{"compound": "wurtzite-type AlN(0001) layer contacted on both sides by grounded IrAl(110) electrodes", "system": "8 cation planes thick, CsCl-type IrAl strained to fit the film, abrupt single-domain model, polarized from bottom to top, with one N moved from the film's outermost layer into the electrode at the bottom interface, one per 83 Å², neutral cell", "method": "LDA on r²SCAN+rVV10 geometries", "remark": "not checked against measurements; the electrode is strained by up to 5.8%; an electrode reconstructed", "N transfer energy from the film into the electrode [eV]": 3.05}
{"compound": "wurtzite AlN(0001) film sandwiched between O-terminated IrO2(101) electrodes under short-circuit conditions", "system": "8 cation planes thick, rutile IrO2 strained to fit the film, single domain, polarized from bottom to top, with one N moved from the film's outermost layer into the electrode at the bottom interface, one per 50 Å², neutral cell", "method": "spin-polarized r²SCAN+rVV10 on geometries relaxed without spin", "remark": "not checked against measurements; an electrode reconstructed; the vacancy moved or changed its form; the defect is spread over several sites", "N transfer energy from the film into the electrode [eV]": -1.07}
{"compound": "a shorted capacitor of wurtzite AlN (0001) between W(110) electrodes", "system": "8 cation planes thick, bcc W strained to fit the film, abrupt single-domain model, polarized from bottom to top, with one N moved from the film's outermost layer into the electrode at the bottom interface, one per 42 Å², neutral cell", "method": "PBEsol on r²SCAN+rVV10 geometries", "remark": "not checked against measurements", "N transfer energy from the film into the electrode [eV]": 3.05}
{"compound": "wurtzite Al0.67Sc0.33N(0001) film sandwiched between Si-terminated NiSi2(111) electrodes under short-circuit conditions", "system": "8 cation planes thick, ordered alloy with zigzag chains of the rarer cation, fluorite-type NiSi2 strained to fit the film, abrupt single-domain model, polarized from bottom to top, with one N moved from the film's outermost layer into the electrode at the top interface, one per 83 Å², neutral cell", "method": "PBEsol with a finer k-mesh on r²SCAN+rVV10 geometries", "remark": "not checked against measurements; includes the electrode's rearranging", "N transfer energy from the film into the electrode [eV]": 3.93}
{"compound": "(0001)-oriented wurtzite AlN between shorted (111)-oriented aluminum electrodes", "system": "8 cation planes thick, fcc Al strained to fit the film, abrupt single-domain model, polarized from bottom to top, with one N moved from the film's outermost layer into the electrode at the bottom interface, one per 58 Å², neutral cell", "method": "LDA on r²SCAN+rVV10 geometries", "remark": "not checked against measurements; an electrode reconstructed", "N transfer energy from the film into the electrode [eV]": 1.65}